compound; case; functional; remark; result
SiH₂Cl adsorbed on the Si-terminated (10-12) face of NbSi₂ after preadsorption of 3.9 N(CH₃)₂ species per nm²; 1.53 nm² cell; rev-vdW-DF2; -; "shortest bond from adsorbate Si to surface Si 2.41 Å; shortest bond from adsorbate Si to surface Nb 2.60 Å; shortest bond from adsorbate H to surface Nb 1.85 Å; longest Si-H bond length within the adsorbate 1.73 Å; Si-Cl bond length within the adsorbate 2.14 Å"
SiH₂CH₃ adsorbed on the Si-terminated (111) face of NiSi₂ after preadsorption of 5.2 CH₂CHCH₂ species per nm²; 1.15 nm² cell; rev-vdW-DF2; "the surface itself rearranges; the layer has a lower arrangement that the search missed; the search may have missed a lower arrangement of the layer"; "shortest bond from adsorbate Si to surface Si 2.43 Å; longest C-H bond length within the adsorbate 1.10 Å; C-Si bond length within the adsorbate 1.89 Å; longest Si-H bond length within the adsorbate 1.50 Å"